Computed values

tetragonal BaMn$_{3}$Co$_{8}$Si$_{3}$P$_{2}$ [P4/mmm]
functional: DFT (r2SCAN)
calculated density: 6.85 g/cm3
formation energy ΔE$_{cp}$ relative to the most competing phases: 24 meV per atom
energy of cohesion: 4.71 eV per atom
DOS(E$_{F}$): 0.39 per eV per atom

tetragonal ordered Hf$_{0.5}$Zr$_{0.5}$O$_{2}$ [I$\bar{4}$m2], (100) surface plane
functional: DFT (r2SCAN)
surface energy γ: 1.13 J m⁻²

triclinic Ni$_{16}$Pt$_{15}$AuGe$_{7}$Si$_{24}$B [P1], (011) surface plane, ISPIN = 1
functional: DFT (r2SCAN)
remark: perhaps lowered by a distortion
surface energy γ: 1.43 J m⁻²

cubic NiPdAl$_{2}$ [Fm$\bar{3}$m]
functional: DFT (r2SCAN)
formation energy: -0.74 eV per atom